* CsCl-type TlI in Pm-3m, (321) surface: r2SCAN meta-GGA surface energy per unit area 0.14 J/m2
* Mg2Rb2S3 in C2/m, #12: Boltzmann equation in r²SCAN wave-like tunneling fraction of the lattice thermal conductivity at 300 K from the Boltzmann transport equation with r2SCAN 8.17 %, κph anisotropy ratio (max/min, 300 K, r2SCAN-BTE) 3.06, smallest eigenvalue of the κL tensor at 300 K (r2SCAN-BTE) 0.74 W m⁻¹ K⁻¹, r2SCAN BTE mode-averaged phonon linewidth normalized by frequency at 300 K 3.93 %, average lattice thermal conductivity at 300 K from the Boltzmann transport equation with r2SCAN 1.47 W m⁻¹ K⁻¹
* Ir3Ge5 in P21/c, #14: r2SCAN meta-GGA K0 163 GPa
* Bi3SnZnLa2 in P-4m2, #115: DFT (PBEsol) theoretical density 8.91 g cm⁻³, ΔE vs. competing phases 57 meV/atom, N(EF) 0.44 per eV per atom